First-principles data

monoclinic hafnium oxide, C$_\text{O}$, 3-fold Hf-coordinated O site, mean distance 2.08 Å, total magnetic moment 0 μB for q = +4 and 1 μB for q = +3, metastable configuration for q = +4; HSE06 + one-dimensional multiphonon theory (remark: it has rearranged away from the named sites; other routes probably dominate; such values missed their lab check badly, and real capture can be far faster); electron capture cross-section σ$_{n}$ at room temperature via direct multiphonon emission, defect charge q = +4 before capture 5.9e-21 cm²; electron capture cross-section σ$_{n}$ at 150 K via direct multiphonon emission, defect charge q = +4 before capture 5.5e-22 cm²; electron capture cross-section σ$_{n}$ at 450 K via direct multiphonon emission, defect charge q = +4 before capture 7.9e-20 cm²; C$_{n}$ (300 K, direct multiphonon capture, defect charge q = +4 before capture) 5.6e-14 cm³/s; thermal activation energy of σ$_{n}$ near 300 K, electron capture at q = +4 0.14 eV
low quartz (silica), V$_\text{O}$–S$_\text{O}$ center, net magnetization 1 μB (q = +1), 0 μB (q = 0), metastable geometry for q = 0; HSE06 + one-dimensional multiphonon theory (remark: one charge is never the lowest (negative U); other routes probably dominate; such values missed their lab check badly, and real capture can be far faster); electron capture cross-section σ$_{n}$ at room temperature via direct multiphonon emission, defect charge q = +1 before capture 3.1e-16 cm²; electron capture cross-section σ$_{n}$ at 150 K via direct multiphonon emission, defect charge q = +1 before capture 1.9e-16 cm²; electron capture cross-section σ$_{n}$ at 450 K via direct multiphonon emission, defect charge q = +1 before capture 6.7e-16 cm²; C$_{n}$ (300 K, direct multiphonon capture, defect charge q = +1 before capture) 5.1e-09 cm³/s; thermal activation energy of σ$_{n}$ near 300 K, electron capture at q = +1 0.04 eV